Calculated properties

Q: What does DFT (r2SCAN) give for HoMoB4 in Pbam?
A: The effective mass of electrons is 0.54 m₀.

Task: estimate the r2SCAN+U result for CaMn2F6 in P4_2/mnm.
Answer: effective mass of electrons 0.57 m₀

Q: What does r2SCAN+rVV10 give for NaBa3NbS6 in R-3c?
A: The effective mass of electrons is 1.10 m₀.

Task: estimate the DFT (r2SCAN) result for BaGaAlO4 in C2.
Answer: effective mass of electrons 0.44 m₀